{"formula": "GaN(101̄0) with all top-layer Ga and N atoms singly terminated by OH and H, respectively", "case": "etch step *Ga + *OH + HBr(g) → *Ga-Br + H2O(g) (HBr turning OH into H2O), 0.99 nm² cell", "xc": "r2SCAN+rVV10", "product Ga-Br bond length (new bond) [Å]": 2.35}